Task: estimate the PBEsol result for MgCdCu3Ga intermetallic (space group No. 186).
Answer: density of states within about 0.4 eV of the Fermi energy 0.199 states/eV per atom and mixing energy relative to Mg2Cu3Ga and Cd2Cu3Ga in the P63/mmc structure -22.70 meV per atom

Task: estimate the rev-vdW-DF2 result for substitutional Sb on the As site (SbAs) (4-fold site) in Ca2TiRh4As3 (calcium titanium rhodium arsenide) (space group No. 115) (1/9 substitution).
Answer: density of states within about 0.4 eV of the Fermi energy 0.622 states/eV per atom

Task: estimate the WC result for substitutional Co on the Fe site (CoFe) in RuFeSi (ruthenium iron silicide) (space group No. 63) (doped with 25% cobalt).
Answer: density of states within about 0.4 eV of the Fermi energy 0.865 states/eV per atom, spin polarisation in the vicinity of the Fermi level -25.27 %, total spin moment ms of the cell 8.043 μ_B and maximum atom-resolved spin moment 2.108 μ_B

Q: What does r2SCAN+D3(BJ)+SOC give for B substituting for C in Ti3PtC2 (space group P63/mmc) (1 in 16)?
A: The density of states within about 0.4 eV of the Fermi energy is 0.507 states/eV per atom.